{"formula": "C4Nb3Ta", "sg": "#65", "xc": "DFT-r2SCAN", "magnetization M [Bohr magnetons per atom]": 0.00}
{"formula": "MgO3Se", "sg": "#62", "xc": "r2SCAN+rVV10", "magnetization M [Bohr magnetons per atom]": 0.00}
{"formula": "BaNi3Se4", "sg": "#7", "xc": "DFT-r2SCAN", "magnetization M [Bohr magnetons per atom]": 0.00}
{"formula": "MgO4Zn3", "sg": "#139", "xc": "DFT-r2SCAN", "magnetization M [Bohr magnetons per atom]": 0.00}